Calculated properties

Formula, Case, Functional, Remark, Result
Zr in place of one Mo atom 4.6 Å below the Mo/Si-terminated tetragonal MoSi2(110) surface, -, r²SCAN+rVV10 on rescaled rev-vdW-DF2 geometries, the same calculation in rev-vdW-DF2 missed its lab check on pure metals, E_f(Zr_Mo) with respect to solid Zr and Mo 1.23 eV
amorphous W₂C with one W atom replaced by V, mean over sites, PBEsol on r²SCAN geometries, not checked against measurements; a learned potential made the glass, "formation energy of the substitutional atom, bulk V and W references -0.98 eV"